Calculated properties

Compound & Space group & System & Functional & Result \\
\hline
Al7BN8 & Cm, monoclinic & Sb-for-B substitution (Sb(B)), alloy with ordered site occupancies & DFT-r2SCAN & shortest Sb–N bond length, q = +2 1.99 Å; off-center distance of the Sb dopant, charge state +2 0.09 Å; shortest Sb–N bond length, q = +1 2.07 Å; off-center distance of the Sb dopant, charge state +1 0.13 Å; shortest Sb–N bond length, q = 0 2.09 Å; off-center distance of the Sb dopant, charge state 0 0.16 Å \\
beta-silicon nitride & - & Sb-for-Si substitution (Sb(Si)) & DD-RSH-CAM & shortest Sb–N bond length, q = -3 2.09 Å; off-center distance of the Sb dopant, charge state -3 1.96 Å; shortest Sb–N bond length, q = -5 2.16 Å; off-center distance of the Sb dopant, charge state -5 2.10 Å \\
h-BN & P63/mmc & Sb on B's site & DD-RSH-CAM & shortest Sb–N bond length, q = -2 2.03 Å; off-center distance of the Sb dopant, charge state -2 1.10 Å \\